Simulation summary

With hybrid DFT (HSE06), we obtain for CrMn3S6 [R-3] a density of states within about 0.4 eV of the Fermi level of 0.257 states/eV per atom, a spin polarisation near the Fermi level of 99.99 % and a largest spin moment on one atom of 4.458 μB.
Calculations on an In-for-Si substitution in orthorhombic Cu2SiSSe2 [Cmc21] (substituted fraction x = 1/6) with optB86b-vdW yield a calculated widest gap near the Fermi level of 0.659 eV and a calculated gap between filled and empty levels of 0.000 eV.
Calculations on a neutral Ta-on-Ni antisite in TaNi3 [Pm-3n] (32-atom cell) with hybrid DFT (HSE06) yield a density of states within about 0.4 eV of the Fermi level of 0.361 states/eV per atom.
Calculations on a (001)-oriented surface of tetragonal Hf2NbC3 [I4/mmm] (13.6 Å thick) with DFT (LDA) yield a work function of 3.86 eV.
Calculations on monoclinic TlHClBr [Cm] with HLE17 (remark: doubtful) yield a hole mass (harmonic mean over directions) of 3.510 m_e.
With DFT (r2SCAN), we obtain for Cl substituting for Se (next to 2 Ac, 3 Rb and 1 Y) in Rb2AcYSe4 [P2/m] (1 in 16) a lattice constant a of 7.641 Å, a lattice constant b of 4.387 Å, a lattice constant c of 8.368 Å, a mean distance from the doped site to its 6 nearest neighbours of 3.299 Å and a change in volume per atom of -0.959 %.
With DFT (LDA), we obtain for trigonal In2GaSe2S [P3m1] a calculated gap between filled and empty levels of 0.035 eV.
Calculations on monoclinic AlInGa2PSb3 [Pm] with DFT (LDA) yield a volume of 27.2 Å³/atom.